SnAs, (100)-cut slab, thickness ~8 Å, In replacing the outermost Sn atoms
functional: GGA-PBEsol
mean nearest-neighbour distance: 2.652 angstrom
thickness between the outermost atoms: 6.567 angstrom
substituent–host nearest-neighbor distance in the film: 2.636 angstrom

Mn<sub>3</sub>BaO<sub>6</sub> [C2/m], N atom occupying an O lattice site (NO) (site 6 of 7), substitution level 1/24
functional: HSE12s
remark: not the ground state; doubtful: the cell isn't fully relaxed
electronic DOS in a window of about ±0.4 eV centered on the Fermi energy: 0.000 states/eV per atom
net spin magnetization integrated over the cell: 43 Bohr magnetons
largest atomic spin magnetic moment: 3.562 Bohr magnetons

Ag2AlBO4 [I-4]
functional: optPBE-vdW
calculated band gap E<sub>g</sub>: 0.97 eV

Sr2GeS4 [P21/m], Pb substituting for Sr (site 2 of 2), 1 in 8
functional: SCAN0
calculated largest energy gap near the Fermi level: 3.964 eV
calculated E<sub>gap</sub> (HOMO-LUMO): 3.964 eV

TaZrScO<sub>6</sub> [P4<sub>2</sub>nm]
functional: WC
remark: doubtful: it includes the strain energy of another functional's geometry
formation energy: -3.41 eV per atom

Ga<sub>2</sub>Ge<sub>2</sub>O<sub>7</sub> [C2/m], (010) slab, d<sub>slab</sub> = 4.3 Å
functional: HSE
electron affinity: 3.89 eV

MnCsAs [P4/nmm], neutral Mn antisite on the As site (MnAs), simulation box of 24 atoms
functional: r²SCAN
remark: doubtful: this method may have relaxed the cell to another structure than the given one
electronic DOS in a window of about ±0.4 eV centered on the Fermi energy: 0.324 states/eV per atom

AgCu2SbSe4 [I-42m]
functional: DFT-LDA
electronic DOS in a window of about ±0.4 eV centered on the Fermi energy: 0.330 states/eV per atom